Q: What does r2SCAN meta-GGA give for FeTaB metallic glass (atomic ratio Fe:Ta:B = 73:12:15) (remark: a learned potential made the glass)?
A: The harmonic heat capacity (100 K) is 0.189 J/(g K), the harmonic heat capacity (150 K) is 0.259 J/(g K), the harmonic heat capacity (200 K) is 0.299 J/(g K), the harmonic heat capacity (250 K) is 0.324 J/(g K), the harmonic heat capacity (300 K) is 0.339 J/(g K) and the harmonic heat capacity (400 K) is 0.357 J/(g K).